First-principles data

PBE0-D3(BJ)/SMD//B3LYP-D4 with no outer waters run on aqueous conversion of [ZrCl(OH)3(H2O)2] (distorted octahedral, singlet) to [ZrCl(OH)3(H2O)3] (capped octahedral, singlet), stoichiometry completed with H₂O(l) (remark: not checked against measurements) finished: standard free energy change ΔG° at 25 °C = 33.8 kJ mol⁻¹
transition-state theory on RPBE with r²SCAN+rVV10's prefactor run on Cu monomer at a B step, the kind with triangular microfacets, on Cu(111) (remark: the same calculation in r2SCAN+rVV10 missed its lab check on barriers; the prefactor is assumed, and may be tenfold off) finished: step-down rate per path via exchange with a step-edge atom at 25 °C = 3.8e+08 s⁻¹, step-down rate per path via exchange with a step-edge atom at 100 °C = 2.1e+09 s⁻¹, step-down rate per path via exchange with a step-edge atom at 250 °C = 1.5e+10 s⁻¹, step-down rate per path via exchange with a step-edge atom at 400 °C = 4.4e+10 s⁻¹
DFT (r2SCAN) run on bixbyite In2O3, H_i, net charge +1 e (remark: such values missed their lab check) finished: defect-induced change in the 1s binding energy of one oxygen atom 1.0 Å from the center of the defect (initial-state model, relative to the perfect crystal) = 1.57 eV, defect-induced change in the 1s binding energy of one oxygen atom 1.8 Å from the center of the defect (initial-state model, relative to the perfect crystal) = 0.47 eV, initial-state O 1s BE shift vs. the perfect crystal (avg. of 2 atoms, 2.6 Å from defect center) = 0.36 eV, defect-induced change in the 1s binding energy of one oxygen atom 2.9 Å from the center of the defect (initial-state model, relative to the perfect crystal) = 0.39 eV, defect-induced change in the 1s binding energy of one oxygen atom 3.2 Å from the center of the defect (initial-state model, relative to the perfect crystal) = 0.32 eV, defect-induced change in the 1s binding energy of one oxygen atom 3.5 Å from the center of the defect (initial-state model, relative to the perfect crystal) = 0.41 eV
r²SCAN+rVV10 run on pristine Mo(110), reaction MoO2Cl2 → MoO2Cl* + Cl* at a full inhibitor layer of butylphosphonic acid (bound by BuPO3H2 → PC4H10O3* + ½ H2; 5.9 per nm²), slab cell with a surface area of 1.54 nm² (remark: not checked against measurements; from a constrained structure, not a true saddle; its electronic state is in doubt; the adsorbed precursor is ionized, so this holds only at about one per cell; the inhibitors move aside, over an unknown barrier) finished: surface reaction barrier starting from the adsorbed state = 5.46 eV
ωB97M-V//ωB97X-D3(BJ) run on the gas-phase dissociative ionization e⁻ + ZrCl2(NEt2) → ZrCl2⁺ + NEt2 + 2 e⁻ (remark: not checked against measurements) finished: thermodynamic threshold (T = 0 K) = 11.28 eV
scalar-relativistic LDA run on an isolated pair of neutral Mg and Mn atoms, lowest electronic state found, spin-unrestricted (remark: unlike r2SCAN's) finished: twice the total spin projection (2S_z) at 1.8 Å = 3
TASK run on oxygen vacancy near the a-Al2O3/a-InGaZn4O7 interface, a-Al2O3 side, 3.0 Å from interface 1, site with 3 Al nearest neighbors (remark: one site in one model; one charge is only metastable; the defect moves or rebonds away from this site; not converged with the cell's size; a lower structure may be missing; the same calculation in HSE06 missed its lab check) finished: (+2/0) charge transition level above the a-InGaZn4O7 VBM = 3.08 eV
r²SCAN+rVV10 run on Zn-Ti co-doped wurtzite AlN with 16.7% Zn and 16.7% Ti on the cation sites, (0001) growth plane, +2% biaxial strain, disorder represented by a single quasi-random Al32Zn8Ti8N48 supercell finished: average Bader charge of Al = 2.50 e, average Bader charge of Zn = 1.11 e, average Bader charge of Ti = 2.05 e, average Bader charge of N = -2.19 e
DFT (LDA) run on Sr-site-substituted SrTiO3 in the perovskite structure (4 Ca per 8 f.u.), single SQS, (001) film under +2% biaxial strain, space group Pm, pseudocubic axes a ≤ b (remark: not checked against measurements; the perovskite cell's tilts and polarity may come from its cation order; for one orientation of the dopants; the cell is polar, so this may be a frozen ferroelectric's response; omits the quantum motion that keeps real SrTiO3 non-polar; includes local shifts around the defects) finished: ionic polarization P_ion (nominal charges) = 34.4 μC/cm2
ωB97M-V//ωB97X-D3(BJ) run on gaseous Ni(CO)(OH2), name: aqua(carbonyl)nickel (remark: not checked against measurements) finished: adiabatic electron affinity = 0.11 eV
harmonic transition-state theory on rev-vdW-DF2 run on the reaction cyclo[C(O)CCHCH2CCHCHCH2]* → cyclo[C(O)CCHCHCCHCHCH2]* + H* on Rh(211) (remark: this method missed its lab check on barriers) finished: lg(k_fwd/s⁻¹) at 200 °C = 8.6, lg(k_fwd/s⁻¹) at 300 °C = 9.4, lg(k_fwd/s⁻¹) at 400 °C = 9.9, log10 of the reverse reaction rate per site in s⁻¹ at unit coverages and 300 °C = 5.1
DFT (r2SCAN) run on amorphous InGaZnO4, In atom (bonded to 5 O; to 6 O without the defect; 2.73 Å from the defect) at an O vacancy holding two H (charge +2; as one H on metal and a hydroxyl; the missing O was bonded to 2 In and 1 Zn; nearest metals In at 2.0 Å, In at 2.3 Å, Zn at 2.7 Å, Ga at 3.4 Å and Ga at 3.6 Å) (remark: such values missed their lab check, which had only other elements; a learned potential made the glass; the structure isn't a minimum in HSE06) finished: ¹¹⁵In NMR quadrupolar coupling parameter C_Q = 119 MHz, quadrupole asymmetry parameter η = 0.72
harmonic transition-state theory on RPBE//rev-vdW-DF2 run on breakdown of Al(C2H5)2F already adsorbed on Al/Rh-terminated RhAl(110) into Al(C2H5)F* and C2H5* finished: lg(k_fwd/s⁻¹) at 200 °C = 12.2, lg(k_fwd/s⁻¹) at 300 °C = 12.4, lg(k_fwd/s⁻¹) at 400 °C = 12.5, log10 of the reverse reaction rate per site in s⁻¹ at unit coverages and 300 °C = 8.9, log10 of the reactive sticking coefficient at 300 °C = -1.6
hybrid DFT (HSE06) run on an O vacancy near the interface of Si4O5N2 on Si(001), 1.9 Å into the amorphous Si4O5N2 from interface 1, total charge 0, reaction: Si-Si + H2 → Si-H + H-Si (remark: one path at one site in one model; not checked against measurements) finished: initial-state energy on the reaction path, measured from the bare neutral site and isolated H2 = 0.43 eV, ETS − E(site⁰) − E(H2, gas) = 2.27 eV, EFS − E(site⁰) − E(H2, gas) = 0.10 eV
r²SCAN+rVV10 run on exposed (101) plane of monoclinic HfO2 (P21/c), with water at a chemical potential of -1.5 eV from a free molecule's energy at 0 K, lowest termination found (remark: not checked against measurements) finished: water coverage = 4.9 H2O per nm²
ωB97M-V//ωB97X-D3(BJ) run on gas-phase dissociative ionization e⁻ + Co(MeCp)H → CoH⁺ + MeCp + 2 e⁻ (remark: not checked against measurements) finished: thermodynamic threshold (T = 0 K) = 11.18 eV
DD-PBE0 run on peroxide defect formed by hole self-trapping (charge state +2) in amorphous In-Ga-Zn-O (In:Ga:Zn = 1:1:2), on atoms no more than a few Å from an O site at the VB top that originally had Zn–O bonds of 1.82 and 1.91 Å and one In–O bond of 2.14 Å (remark: a learned potential made the glass; not checked against measurements, and a related check on crystals missed; one site in one model) finished: (0/2+) defect level below the bottom of the conduction band = 2.23 eV, (0/2+) defect level above the top of the valence band = 1.18 eV
rev-vdW-DF2 run on WO((CH3)3CN)* → WO* + (CH3)3CN* on the W(110) surface (remark: this method puts whole depositions too far uphill) finished: reaction energy for separately adsorbed reactants and products = 0.02 eV
RPBE run on Si incorporated on an interfacial Al lattice site in a commensurate Al3Sc(111)/Ru(0001) heterostructure, areal solute density 1/0.87 nm⁻², commensurate 3:13 surface cells, θ = 16.1°, ε(Ru) = 2.7%, 2.7% (remark: the same calculation in r2SCAN missed its lab check; an idealized interface, with no sites tried inside the Ru; the conductor would break within itself first) finished: ΔW_sep per solute atom (Rice-Wang), solute on the Al3Sc fracture surface, negative for embrittlement = -0.12 eV
harmonic transition-state theory on RPBE//rev-vdW-DF2 run on CO* dissociation to C* and O* on the Al/Sc termination of Al3Sc(111) (remark: no saddle, as the path falls straight to the products) finished: lg(k_fwd/s⁻¹) at 200 °C = 1.9, lg(k_fwd/s⁻¹) at 300 °C = 3.6, lg(k_fwd/s⁻¹) at 400 °C = 4.8, log10 of the reactive sticking coefficient at 300 °C = -5.2
DFT (r2SCAN) run on aluminum at the coincidence-lattice interface between the (001) faces of Cu and TiN, one solute per 0.83 nm² of interface, lattice-matched at 13:9 surface cells with a 33.7° twist, mismatch strain of 1.5% and 1.5% taken up by TiN (remark: not checked against measurements; an idealized interface, with no sites tried inside the TiN) finished: lowest segregation energy, referenced to a substitutional site in bulk Cu (negative values favour segregation) = -0.21 eV
DFT (r2SCAN) run on Ru (P63/mmc), free-standing 1.17 nm thick (10-10) film, 10 atomic layers, both faces Ru-terminated and cut 0.78 Å above the next layer, 300 K, current along [0001] (remark: not checked against measurements; magnetic here, unlike the bulk, perhaps spuriously; functionals differ widely on its moments) finished: G_ball/W (ΔEF = -0.2 eV) = 17.0 G₀/nm, G_ball/W (ΔEF = -0.1 eV) = 17.1 G₀/nm, G_ball/W (ΔEF = +0.1 eV) = 15.5 G₀/nm, G_ball/W (ΔEF = +0.2 eV) = 15.6 G₀/nm
TASK on r²SCAN+rVV10 geometries run on a shorted capacitor of wurtzite Al0.67Sc0.33N (0001) between Al(111) electrodes, 8 cation planes thick, ordered alloy with zigzag chains of the rarer cation, fcc Al strained to fit the film, abrupt single-domain model, with 2/3 N added for each outermost cation at its top interface (remark: not checked against measurements; an electrode reconstructed) finished: up-minus-down polarization difference in n-type SBH, averaged over both electrodes = -0.11 eV
scalar-relativistic Hartree-Fock run on isolated neutral Rh–In atom pair, lowest-energy state found, with respect to the isolated atoms (remark: not checked against measurements) finished: energy relative to the separated atoms at R = 0.35 Å = 8602.9 eV, energy relative to the separated atoms at R = 0.4 Å = 5914.5 eV, energy relative to the separated atoms at R = 0.45 Å = 4253.7 eV, energy relative to the separated atoms at R = 0.5 Å = 3158.6 eV, energy relative to the separated atoms at R = 0.6 Å = 1808.9 eV, energy relative to the separated atoms at R = 0.7 Å = 1033.9 eV
r²SCAN-D4//ωB97X-D3(BJ) run on gas-phase oxidative addition Ru(C2H5)Cp(CO) + SiH2Cl2 → Ru(SiH2Cl)(C2H5)CpCl(CO) (remark: the same calculation in ωB97M-V missed its lab check on transition metals' reaction enthalpies; the bond is only partly broken in the product) finished: heat of reaction ΔH at 298 K = -44.7 kJ mol⁻¹
PBE0-D3(BJ)//ωB97X-D3(BJ) run on gas-phase dissociation CHF2CHF → CHF=CHF + F, parent molecule: 1,2,2-trifluoroethyl radical (remark: not checked against measurements) finished: BDE(0 K) = 2.50 eV
PBEsol + Landauer transport run on CsCl-type NiAl bicrystal misoriented by 35.4° with Ni-for-Al substitution at its asymmetric Σ27 (1 -4 1)/(-11 -4 5) boundary, antisites at 1.92 at./nm² in the lowest-energy distribution found (remark: the same calculation in r2SCAN missed its lab check on pure metals' clean boundaries; includes any change in the boundary's own structure) finished: excess specific resistance relative to the clean boundary = 0.092 fΩ m²
r²SCAN+rVV10 run on Al on B's site beside a vacancy of N in free-standing monolayer h-BN (remark: the conduction band edge is a weakly bound state; such values missed their lab check) finished: (0/1+) defect level below the bottom of the conduction band = 4.04 eV, (1−/0) defect level below the bottom of the conduction band = 1.36 eV
DFT (r2SCAN) run on amorphous indium-gallium oxide (1:5 In:Ga), H atom (neighbours Ga at 2.18 Å (which has 4 O); nearest O at 2.31 and 2.44 Å) with the most spin in its sphere at interstitial H (charge 0; as H on metal; nearest metals Ga at 2.2 Å, In at 2.8 Å, Ga at 2.8 Å, Ga at 3.0 Å and Ga at 3.1 Å) (remark: a learned potential made the glass; the structure isn't a minimum in HSE06; this form is never the stable one in HSE06) finished: spin-up minus spin-down s-electron count in the atomic PAW sphere = 0.337 electrons
DD-r²SCAN run on sapphire (Al2O3), N_O-Cu_i pair, most favourable atomic arrangement for each defect charge (remark: the supercell may bias an open shell's anisotropy; not checked against measurements) finished: dE_f/dε_∥ ((001) biaxial strain, tension positive, charge state +2, EF = E_VBM) = 3 meV/%, strain sensitivity of the defect formation energy under [100] uniaxial tensile stress, signed minimum over orientations (q = +2, Fermi level at VBM) = -2 meV/%, max. dE_f/dε over orientations (uniaxial stress ∥ [100], tensile ε > 0, q = +2, EF = E_VBM) = 5 meV/%
PBE0-D3(BJ)//ωB97X-D3(BJ) run on gas-phase electron-impact dissociative ionization e + RhH(PF3)3 → Rh(PF3)3⁺ + H + 2e (remark: not checked against measurements) finished: thermodynamic threshold (T = 0 K) = 10.41 eV
rev-vdW-DF2//r²SCAN+rVV10 run on α-quartz SiO2(0001) slab terminated with 9.7 fluorine atoms per nm², etch step (*O)SiF3 + CF2(g) → SiF3-CF2-*O (CF2 inserting into the Si-O back bond; once the site has reacted with 1 HF), 1.44 nm² slab model (remark: not checked against measurements) finished: adsorption energy E_ads before reaction (negative = exothermic) = -0.20 eV, reaction energy ΔEr (product relative to isolated reactants) = -0.58 eV